At the r2SCAN level, Sc2CrC3 [Pbam] shows a permittivity at 633 nm (ε1) of 2.0 and a permittivity at 633 nm (ε2) of 12.
At the r2SCAN level, Ti₃VPt₁₂ [P4/mmm] shows a states at the Fermi level per eV per atom of its element (Ti 3d) of 0.25, a states at the Fermi level per eV per atom of its element (V 3d) of 0.92 and a states at the Fermi level per eV per atom of its element (Pt 5d) of 0.32.
At the r2SCAN+rVV10 level, KAgSiAs₂ [Cmme] shows an electron mass (along a) of 0.45 m_e, an electron mass (along c) of 0.53 m_e and an electron mass (along b) of 0.59 m_e.
At the r2SCAN level, V6Cr5Ga [Immm] shows a magnetisation of 0.041 T and a spin polarisation at Fermi level of -38 %.
At the r2SCAN level, WMnP₂ [P6₃/mmc] shows a sizes of spin moments (with spin-orbit coupling, Mn) of 2.72 μB.
At the r2SCAN level, Y₁₃Mg₂ [P-1] shows a net magnetic moment of 0.00 μB/atom.
According to r2SCAN, BaCe₂MnN₄ [Cmcm] has an electron density of states mass of 1.9 m_e, an effective density of conduction states at 300 K of 6.5e+19 per cm³, a distance to the next conduction band of its spin of 0.00 eV, a hole mass of 4.2 m_e, a hole density of states mass of 6.3 m_e and an effective density of valence states at 300 K of 4e+20 per cm³.
According to r2SCAN, Hf₃Nb₃Al₂ [Pmmm] has a mean interband ε2 from 800 to 2500 nm of 41.
According to r2SCAN, Zr4WZn3 [P4/mmm] has an electrons per atom (filled shells, Zr 4d) of 3.4, a band centre from the Fermi level (filled shells, Zr 4d) of -1.66 eV, an electrons per atom (filled shells, W 5d) of 5.1, a band centre from the Fermi level (filled shells, W 5d) of -1.53 eV, an electrons per atom (filled shells, Zn 3d) of 9.9 and a band centre from the Fermi level (filled shells, Zn 3d) of -7.15 eV.
According to r2SCAN, Sr₅Zn₆ [Cmmm] has an elastic constant (C11) of 50.2 GPa, an elastic constant (C12) of 24.5 GPa, an elastic constant (C13) of 23.2 GPa, an elastic constant (C22) of 33.5 GPa, an elastic constant (C23) of 22.0 GPa and an elastic constant (C33) of 34.4 GPa.
According to r2SCAN, Ti₅RhZn₄ [P4/mmm] has a shear modulus of 41.3 GPa, a Young's modulus of 112 GPa, a Poisson ratio of 0.36, a density of 6.63 g/cm³, a hydrostatic bulk modulus of 132 GPa and a universal anisotropy index of 6.4.
At the r2SCAN level, BaCuZn₂F₈ [P-1] shows a net magnetic moment of 0.08 μB/atom.